Calculated properties

Task: estimate the r2SCAN+D3(BJ) result for Sn2S3Se (space group P-1) (ε_biax = -1.2% in the (001) plane) (remark: doubtful).
Answer: mean electron effective mass 0.37 m_e

Task: estimate the HISS result for CrAl intermetallic (space group Fd-3m) (ε_biax = -1.5% in the (110) plane).
Answer: theoretical band gap 0.7 eV

Task: estimate the PBEsol result for Pt3Ti2CuAl6 intermetallic (space group Cmmm).
Answer: volume 14 Å³/atom

Q: What does PET-OMAD-S (machine-learned potential) give for CdGePAs (space group P1)?
A: The bulk modulus is 65 GPa.